First-principles data

crystal  space group  case  functional  result
CuMg₁₄AlO₁₆  No. 47  -  r2SCAN  shear modulus 122 GPa; Young's modulus 296 GPa
Ta₂VC₃(131) surface  No. 12  -  r2SCAN  work function 3.78 eV
Hf6ON2  P-31m  (10-10) surface  r2SCAN  surface energy 2.05 J/m²
BiAlTeO6  P-31c  (0001) surface  r2SCAN  surface energy 0.83 J/m²
Ba₄Pt₂HfTiO₁₂  No. 186  -  r2SCAN+rVV10  volume 13.7 Å³ per atom
Ti₂ON(101̄4) surface  No. 166  -  the study of adsorption in HSE06+D4 (starting from r2SCAN's structures)  adsorption energy of H by HSE06+D4 -0.48 eV
GaWN3  Cc  -  r2SCAN  volume 16.6 Å³ per atom
HfCo₃B₂(112̄2) surface  No. 191  no spin  r2SCAN  surface energy 3.19 J/m²